Crystal, Symmetry, Method, Remark, Highest phonon wavenumber at q = 0 (without LO–TO splitting) [1/cm]
GeBiSbTe₄, I-4m2, PBEsol, without LO-TO splitting, 110
SrCd2Sb2, P-3m1, PBEsol, without LO-TO splitting, 140